r²SCAN gives an O atom (bonded to 3 In; 3.04 Å from the defect) at an O vacancy holding one H (charge -1; as H on metal; the missing O was bonded to 2 In and 1 Ga; nearest metals In at 1.8 Å, Ga at 2.1 Å, In at 2.4 Å, In at 3.5 Å and Ga at 3.5 Å) in amorphous InGaZnO4 (cooled at 270 K/ps) (remark: not checked against measurements; a learned potential made the glass; it may ionize in a larger cell; metals trap two of the electrons, and in HSE06 such forms are almost never as stable as charge +1; without the cell's charged background, about 0.2 eV higher per unit of positive charge; with the core hole its sign may differ) an initial-state O 1s core-level shift (CLS) from the mean O binding energy in the defect-free film of -0.53 eV and an initial-state chemical shift of the O 1s XPS binding energy from the same atom's defect-free value of 0.07 eV.